First-principles data

When orthorhombic BiO₄Sc in Cmmm is calculated with GW (G₀W₀@HSE06), the onset of strong absorption (10 per μm) is 3.713 eV, the reflectance at 589 nm is 13.88 %, the refractive index at 589 nm is 2.188, the extinction coefficient at 589 nm is 0.000, the refractive index at 193 nm is 2.097 and the extinction coefficient at 193 nm is 0.466.